Within r²SCAN+U, TiAlO3 (P1, #1) is found to have an Al–O nearest-neighbor distance of 1.85 Å and a Ti–O nearest-neighbor distance of 1.94 Å.

Within r²SCAN, α-Pt2Si is found to have a Pt–Si nearest-neighbor distance of 2.47 Å.

Within r²SCAN+rVV10, CrBiS3 (P21/m, #11) is found to have a Cr–S nearest-neighbor distance of 2.43 Å and a Bi–S nearest-neighbor distance of 2.61 Å.

Within r²SCAN, GaTa4Se8 (F-43m) is found to have a Ga–Se nearest-neighbor distance of 2.44 Å and a Ta–Se nearest-neighbor distance of 2.53 Å.

rhombohedral BaTiO3 (R3m) was studied in r²SCAN, where its Ti–O nearest-neighbor distance equals 1.87 Å and its Ba–O nearest-neighbor distance equals 2.78 Å.

P2Se (P21/m) was studied in r²SCAN+rVV10, where its nearest-neighbour spacing d(P–P) equals 2.25 Å and its P–Se nearest-neighbor distance equals 2.32 Å.

Within r²SCAN+rVV10, C10H12Cl2CuN4O2 (P-1, #2) is found to have a Cu–Cl nearest-neighbor distance of 2.27 Å.

D019 Fe3Ge was studied in r²SCAN, where its nearest-neighbour spacing d(Fe–Fe) equals 2.50 Å and its Fe–Ge nearest-neighbor distance equals 2.59 Å.

Ge3Se4 (C2/m, #12) was studied in r²SCAN, where its Ge–Se nearest-neighbor distance equals 2.59 Å.

Within r²SCAN, WO3 (P-421m, #113) is found to have a W–O nearest-neighbor distance of 1.76 Å.

Within r²SCAN, lisiguangite (PtCuBiS3) is found to have a Cu–S nearest-neighbor distance of 2.27 Å, a Pt–S nearest-neighbor distance of 2.34 Å and a Bi–S nearest-neighbor distance of 2.68 Å.

Within r²SCAN, Sr2B2O5 (P21/c, #14) is found to have a B–O nearest-neighbor distance of 1.35 Å and a Sr–O nearest-neighbor distance of 2.43 Å.

Within r²SCAN, CuSrSeF (P4/nmm, #129) is found to have a Sr–F nearest-neighbor distance of 2.47 Å and a Cu–Se nearest-neighbor distance of 2.51 Å.

TiSe2 (P63mc, #186) was studied in r²SCAN+rVV10, where its Ti–Se nearest-neighbor distance equals 2.55 Å.

Tl4ThSe4 (C2/m) was studied in r²SCAN+rVV10, where its Th–Se nearest-neighbor distance equals 2.89 Å and its Tl–Se nearest-neighbor distance equals 3.01 Å.

Within r²SCAN+rVV10, CuBiF6 (C2/m, #12) is found to have a Cu–F nearest-neighbor distance of 1.86 Å and a Bi–F nearest-neighbor distance of 2.24 Å.

Within r²SCAN+rVV10, CoNiTe2 (Ibam, #72) is found to have a Ni–Te nearest-neighbor distance of 2.51 Å and a Co–Te nearest-neighbor distance of 2.52 Å.

Within r²SCAN+U, Ag2NiScF7 (Imm2) is found to have a Ni–F nearest-neighbor distance of 1.97 Å, a Sc–F nearest-neighbor distance of 2.00 Å and an Ag–F nearest-neighbor distance of 2.35 Å.

Within r²SCAN, layered perovskite Nb2Sr2O7 (Cmc21, #36) is found to have a Nb–O nearest-neighbor distance of 1.82 Å and a Sr–O nearest-neighbor distance of 2.47 Å.

AlBa3Ge2 (Pnma, #62) was studied in r²SCAN, where its Al–Ge nearest-neighbor distance equals 2.58 Å and its Ba–Ge nearest-neighbor distance equals 3.31 Å.

Within r²SCAN+rVV10, Sb16Se21S3 (P-1, #2) is found to have a Sb–S nearest-neighbor distance of 2.46 Å and a Sb–Se nearest-neighbor distance of 2.59 Å.

V5S8 (C2/m, #12) was studied in r²SCAN, where its V–S nearest-neighbor distance equals 2.30 Å.

Within r²SCAN, Ti5MgO10 (P21/m, #11) is found to have a Ti–O nearest-neighbor distance of 1.81 Å and a Mg–O nearest-neighbor distance of 2.00 Å.

ScBiS2 (R-3m, #166) was studied in r²SCAN, where its Sc–S nearest-neighbor distance equals 2.56 Å and its Bi–S nearest-neighbor distance equals 2.78 Å.